According to rev-vdW-DF2, an ordered monolayer of the sulfonic acid C12H26O3S (R-SO3H → RSO3* + H*, R = dodecyl, H* on a surface anion) on uncoated beta-Ga2O3(010) (1.46 molecules per nm², 1 per cell) has a no. of gauche bonds in tails of 0 per cell, a ⟨N_bonds⟩ (molecule–surface) of 2 per molecule and a mean d(O_mol–Ga_surf) of 1.95 Å.
At the rev-vdW-DF2 level, an ordered monolayer of the sulfonic acid C12H26O3S (R-SO3H → RSO3* + H*, R = dodecyl, H* on a surface anion) on pristine (110) surface of rutile TiO2 (5.23 molecules per nm², 2 per cell) (remark: sensitive to the slab's thickness; not every molecule is bonded to the surface; protons moved, so the layer isn't quite the equation's product) shows a no. of gauche bonds in tails of 0 per cell, a ⟨N_bonds⟩ (molecule–surface) of 1 per molecule and a mean d(O_mol–Ti_surf) of 2.10 Å.